Formula; Space group; Theory; Result; experimental value
LiNbO3-type TiMgO₃; #161; GW (G0W0 from r2SCAN); "calculated min. direct gap 5.85 eV; VBM quasiparticle weight Z 0.75; QP renormalization factor Z_CBM 0.74"; TiMgO3 (R-3): band gap = 3.7 eV (298 K)
BaSCl; #71; HSE06; "calculated min. direct gap 3.43 eV; calculated band gap in the presence of spin-orbit coupling 3.42 eV"; -
Cr₂BiGdO₈; #44; HSE06; "calculated min. direct gap 1.92 eV; calculated band gap in the presence of spin-orbit coupling 1.88 eV"; -
CoNa₃O₄; #42; HSE06; calculated min. direct gap 2.41 eV; -
CsK3ZnSb2; P63/mmc; HSE06; "calculated min. direct gap 1.72 eV; calculated band gap in the presence of spin-orbit coupling 1.56 eV; calculated minimum direct band gap with spin-orbit coupling 1.56 eV"; -
CrZnRbCl₆; #149; HSE06; calculated min. direct gap 4.18 eV; -
C8H8N8S2Zn; P-1; HSE06; "calculated min. direct gap 4.78 eV; calculated band gap in the presence of spin-orbit coupling 4.78 eV"; -
Mn₃TlS₅; #2; HSE06; calculated min. direct gap 0.49 eV; -
PtGeS₄; #12; HSE06; "calculated min. direct gap 2.24 eV; calculated band gap in the presence of spin-orbit coupling 1.99 eV; calculated minimum direct band gap with spin-orbit coupling 2.27 eV"; -
AlTiO3; P1; HSE06; calculated min. direct gap 2.34 eV; -
RbCdAsCl6; P312; HSE06; "calculated min. direct gap 4.50 eV; calculated band gap in the presence of spin-orbit coupling 4.37 eV"; -
AsS2; P21; GW (G0W0 from r2SCAN); "calculated min. direct gap 2.36 eV; VBM quasiparticle weight Z 0.75; QP renormalization factor Z_CBM 0.77; calculated band gap in the presence of spin-orbit coupling 2.36 eV; calculated minimum direct band gap with spin-orbit coupling 2.36 eV"; -